DFT results

At the PBE level, C6Ge2SiSn3 [Cm, monoclinic] shows a hole eff. mass (directional harmonic avg.) of 0.322 mₑ, a Voigt–Reuss–Hill shear modulus of 107.8 GPa, a Hill-averaged Young's modulus of 259.5 GPa, a largest normal-mode wavenumber at the simulation cell's Brillouin-zone center of 747.5 cm-1 and a mixing energy relative to SnSiC2 and SnGeC2 in the R3m structure of -3.499 meV/atom. According to PBE, the point defect V_Sc^{0} (site 2 of 2) in InN4Sc3 [Cmmm, orthorhombic] (32-atom simulation cell, with respect to the elemental phases) (remark: doubtful: it includes the strain energy of another functional's geometry) has a defect formation energy of 8.8 eV.